First-principles data

ZrTi3O8 (P2) by HSE06 → optical dielectric constant 5.43, minimum optical phonon frequency at q = 0 112 cm⁻¹, highest Γ-point phonon frequency including LO–TO splitting 859 cm⁻¹
monoclinic YNiO3, double counting: following, bands: r2scan, kelvin: 600, wavelength: 633 by r2SCAN+DMFT at 600 K with no U on the anions → DMFT reflectance at 633 nm 25 %, α(633 nm) from DMFT 22.1 per μm, E(α = 5 μm⁻¹) in DMFT (insulator) 0.6 eV, DMFT-calculated solar absorptivity at a film thickness of 200 nm 96 %
Hf3SnO8 (Immm) by r²SCAN → E_form -3.27 eV atom⁻¹
Cu9Sc5Se12 (Cm) by r2SCAN+rVV10 → magnetic moment 0.00 μ_B/atom
Cu3Zn2S5 (R3m), (0001) surface plane by r²SCAN → surface energy γ 0.44 J m-2
DyScS3 (Pnma) by r2SCANh (remark: 4f levels left out) → calculated energy band gap 2.73 eV
NiPd2P4S2 (P21/c) by r2SCAN+rVV10 → B0 80 GPa
Ca2AsF3 (P2221) by at 0 K, r2SCAN → maximum clamped Pockels coefficient r^S 3.59 pm/V, maximum clamped electro-optic figure of merit n³r 48.4 pm/V, highest ratio of constant-strain n³r to relative permittivity along the field 4.77 pm/V
LaSiO (R-3m) by r²SCAN → shear modulus μ 55 GPa, Young's modulus (Y) 139 GPa
CsHgSbTe3 (Pmn21) by G0W0 with spin-orbit coupling → calculated energy band gap 1.57 eV
dehydroxylated pyrophyllite (Al2Si4O11) by r2SCAN+D4 → E_form -3.10 eV atom⁻¹
LiFe2Rh2IrO8 (P43212) by r2SCAN+U → largest atom-resolved magnetic moment 3.69 μ_B, spontaneous magnetization 0.00 T, energy change from FM to the most stable non-FM ordering -27 meV per magnetic atom
W2SiS6 (Aem2) by optB86b-vdW → average volume per atom 22.6 Å³ per atom
perovskite CaSnO3, (001) surface plane by r²SCAN → surface energy γ 1.44 J m-2
NaIn2GaF6 (Fm-3m) by r²SCAN → magnetic moment 0.00 μ_B/atom
BaAl2O4 (P-31m) by r2SCANh, of the electrons alone, at long wavelengths → n_max − n_min 0.007, refraction index 1.687; vs experiment: BaAl2O4 (P63): refractive index = 1.683 (at 589 nm)